Computed values

S2Se2SnW (P3m1) | rVV10 | elastic stiffness coefficient c33: 43.76 GPa | elastic stiffness coefficient c44: 11.03 GPa | Poisson's ratio (Hill): 0.265
CdPb3Te4 (R-3m) | DFT-PBEsol | elastic stiffness coefficient c33: 65.40 GPa | elastic stiffness coefficient c44: 24.45 GPa | Poisson's ratio (Hill): 0.322 | polycrystalline P-wave velocity: 3.001 km/s | S-wave velocity of the polycrystalline material: 1.538 km/s | ΘD (elastic): 162.1 K
HfSe4Sn (P-3m1) | rev-vdW-DF2 | elastic stiffness coefficient c33: 33.96 GPa | elastic stiffness coefficient c44: 8.64 GPa | Poisson's ratio (Hill): 0.248
MgN2Si (R3m) | DFT (LDA) | elastic stiffness coefficient c33: 369.9 GPa | elastic stiffness coefficient c44: 59.11 GPa
BInP2 (P-4m2) | DFT-PBEsol | elastic stiffness coefficient c33: 189.5 GPa | elastic stiffness coefficient c44: 50.01 GPa | Poisson's ratio (Hill): 0.296 | Vickers hardness (empirical model): 7.136 GPa | polycrystalline P-wave velocity: 6.065 km/s | S-wave velocity of the polycrystalline material: 3.263 km/s
ordered In0.75Ga0.25Te (P3m1) | r2SCAN+D3(BJ) | elastic stiffness coefficient c33: 26.28 GPa | elastic stiffness coefficient c44: 9.19 GPa | Poisson's ratio (Hill): 0.241
CaO6PbSn2 (P4/mmm) | DFT-PBE | elastic stiffness coefficient c33: 274.6 GPa | elastic stiffness coefficient c44: 70.10 GPa | Poisson's ratio (Hill): 0.269 | polycrystalline P-wave velocity: 6.012 km/s | S-wave velocity of the polycrystalline material: 3.380 km/s | ΘD (elastic): 467.9 K
CaPd5 (P6/mmm) | DFT-PBEsol | elastic stiffness coefficient c33: 269.6 GPa | elastic stiffness coefficient c44: 59.21 GPa | Poisson's ratio (Hill): 0.307 | polycrystalline P-wave velocity: 4.918 km/s | S-wave velocity of the polycrystalline material: 2.595 km/s | ΘD (elastic): 332.7 K
w-BN | revPBE+D3(BJ) | elastic stiffness coefficient c33: 1072 GPa | elastic stiffness coefficient c44: 346.9 GPa | Poisson's ratio (Hill): 0.111 | Vickers hardness (empirical model): 61.06 GPa | polycrystalline P-wave velocity: 16.16 km/s | S-wave velocity of the polycrystalline material: 10.68 km/s [measured: Knoop hardness = 3400 kgf/mm² (wurtzite), longitudinal speed of sound = 16000 m/s (wurtzite, orientational average, inelastic X-ray scattering), transverse speed of sound = 11450 m/s (wurtzite, orientational average, inelastic X-ray scattering); BN (cubic, F-43m): Poisson's ratio = 0.15]
rutile HfO2 | DFT-PBEsol (remark: doubtful) | elastic stiffness coefficient c33: 491.6 GPa
Zn4ZrP2As2 (P4/mmm) | DFT-PBEsol | elastic stiffness coefficient c33: 174.0 GPa | elastic stiffness coefficient c44: 24.98 GPa
Zr2SSe3 (P3m1) | PBE+D3(BJ) | elastic stiffness coefficient c33: 48.51 GPa | elastic stiffness coefficient c44: 14.40 GPa
3R-WSe2 (R3m) | rVV10 | elastic stiffness coefficient c33: 51.46 GPa | elastic stiffness coefficient c44: 13.73 GPa
Ba3O9Pb2Zr (P-3m1), keeping the Ba3ZrTi2O9 lattice | DFT-r2SCAN | elastic stiffness coefficient c33: 375.2 GPa | elastic stiffness coefficient c44: 134.5 GPa
hexagonal CdTe | DFT-PBE | elastic stiffness coefficient c33: 63.48 GPa | elastic stiffness coefficient c44: 11.33 GPa | Poisson's ratio (Hill): 0.333 | polycrystalline P-wave velocity: 3.105 km/s | S-wave velocity of the polycrystalline material: 1.554 km/s | ΘD (elastic): 157.3 K [measured: CdTe (F-43m): Debye temperature = 162 K; CdTe (zincblende, F-43m): Poisson's ratio = 0.41, longitudinal speed of sound = 3.4 km/s (300 K), transverse speed of sound = 1.7 km/s (300 K)]
ZrO2 (P42/nmc) | DFT-PBEsol | elastic stiffness coefficient c33: 311.6 GPa | elastic stiffness coefficient c44: 34.26 GPa | Poisson's ratio (Hill): 0.322 | polycrystalline P-wave velocity: 6.907 km/s | S-wave velocity of the polycrystalline material: 3.538 km/s | ΘD (elastic): 528.9 K [measured: Poisson's ratio = 0.31 (tetragonal, TZP ceramic); ZrO2 (phase not stated): longitudinal speed of sound = 7020 m/s (ceramic, sample density 5.70 g/cm3), transverse speed of sound = 3660 m/s, or 3.66 km/s (ceramic, sample density 5.70 g/cm3)]
ordered PbZr0.5Ti0.5O3 (I4mm) | DFT-PBE | elastic stiffness coefficient c33: 27.06 GPa | elastic stiffness coefficient c44: 28.17 GPa | Poisson's ratio (Hill): 0.288 | polycrystalline P-wave velocity: 3.227 km/s | S-wave velocity of the polycrystalline material: 1.761 km/s | ΘD (elastic): 239.5 K
NaScF4 (R-3m) | DFT-PBE | elastic stiffness coefficient c33: 80.98 GPa | elastic stiffness coefficient c44: 33.12 GPa | Poisson's ratio (Hill): 0.294 | polycrystalline P-wave velocity: 5.628 km/s | S-wave velocity of the polycrystalline material: 3.042 km/s | ΘD (elastic): 433.2 K
2H-S2W (P6_3/mmc) | rev-vdW-DF2 | elastic stiffness coefficient c33: 52.10 GPa | elastic stiffness coefficient c44: 17.42 GPa | Poisson's ratio (Hill): 0.206
GaO4TlZn (R3m) | DFT-PBE | elastic stiffness coefficient c33: 213.4 GPa | elastic stiffness coefficient c44: 47.53 GPa | Poisson's ratio (Hill): 0.354 | polycrystalline P-wave velocity: 5.160 km/s | S-wave velocity of the polycrystalline material: 2.454 km/s | ΘD (elastic): 351.9 K
Ba2AlNbO6 (P4/mmm) | DFT-PBE | elastic stiffness coefficient c33: 204.0 GPa | elastic stiffness coefficient c44: 117.4 GPa
CGeSn2 (P-4m2) | DFT-r2SCAN | elastic stiffness coefficient c33: 130.5 GPa | elastic stiffness coefficient c44: 59.02 GPa
Au5Sb (R32) | vdW-DF2 | elastic stiffness coefficient c33: 113.7 GPa | elastic stiffness coefficient c44: 19.24 GPa
BSb (P63mc) | AM05 | elastic stiffness coefficient c33: 255.7 GPa | elastic stiffness coefficient c44: 71.52 GPa | Poisson's ratio (Hill): 0.159 | Vickers hardness (empirical model): 13.09 GPa | polycrystalline P-wave velocity: 5.943 km/s | S-wave velocity of the polycrystalline material: 3.783 km/s